{"compound": "Sn3Ge4S3Te4", "space_group": "Cm, monoclinic", "system": "arsenic atom occupying a tellurium lattice site (As_Te) (site 1 of 4), 8.33% As substitution", "method": "r2SCAN", "lattice constant a [Å]": 7.794, "b-axis lattice constant [Å]": 4.151, "lattice parameter c [Å]": 23.78, "average of the 6 shortest interatomic distances from the doping site [Å]": 2.841, "lattice volume change on a per-atom basis [%]": -1.213}
{"compound": "Sc4AsTe4", "space_group": "I4/m, tetragonal", "method": "HISS", "calculated energy band gap [eV]": 0.00}
{"compound": "Al6PAs3Sb2", "space_group": "Pm, monoclinic", "system": "neutral missing antimony atom (v_Sb) (site 2 of 2), 24-atom supercell, referenced to the pure elements", "method": "rev-vdW-DF2", "remark": "doubtful: it includes the strain energy of another functional's geometry", "energy of formation [eV]": 2.83}
{"compound": "TiRhZn", "space_group": "P-3m1, trigonal", "method": "r2SCAN", "lattice constant a [Å]": 4.360, "lattice parameter c [Å]": 5.254}
{"compound": "FePd3Cu", "space_group": "Cmcm", "system": "(100) surface, 5.8 Å film", "method": "HISS", "remark": "doubtful: it includes the strain energy of another functional's geometry", "surface energy γ [J/m²]": 1.44}
{"compound": "Ag3In", "space_group": "Pmmn, orthorhombic", "system": "(100) facet, 9.4 Å thick film", "method": "LDA", "DOS near EF (about ±0.2 eV) [states/eV per atom]": 0.382}
{"compound": "titanium disilicide (TiSi2)", "space_group": "P3_212, trigonal", "system": "rhenium atom occupying a titanium lattice site (Re_Ti), substituted fraction x = 1/9", "method": "r2SCAN", "lattice constant a [Å]": 4.683, "lattice parameter c [Å]": 6.521, "average of the 10 shortest interatomic distances from the doping site [Å]": 2.647, "lattice volume change on a per-atom basis [%]": -1.508}
{"compound": "Ca2Zn3Al", "space_group": "Cm, monoclinic", "system": "(010) facet, 6.7 Å thick film", "method": "PBEsol", "calculated energy band gap [eV]": 0.00}
{"compound": "K2AgVCl6", "space_group": "P-3m1", "system": "neutral Cl vacancy, 30-atom cell", "method": "HSE06", "net magnetic moment of the simulation cell (spin only) [Bohr magnetons]": 7, "largest local magnetic moment (spin contribution) [Bohr magnetons]": 2.558}
{"compound": "copper selenate (CuSeO4)", "space_group": "C2/c, monoclinic", "system": "neutral interstitial helium (He_i), 36-atom supercell, referenced to the pure elements", "method": "r2SCAN", "energy of formation [eV]": 0.25}
{"compound": "MgScNiCu", "space_group": "F-43m, cubic", "system": "neutral nickel on the magnesium site (Ni_Mg), 32-atom supercell, referenced to the pure elements", "method": "r2SCAN", "energy of formation [eV]": 0.57}
{"compound": "Pt5Cu4", "space_group": "I4/mmm, tetragonal", "system": "(100) facet, 12.1 Å thick film", "method": "MEAM (force field)", "surface energy γ [J/m²]": 1.71}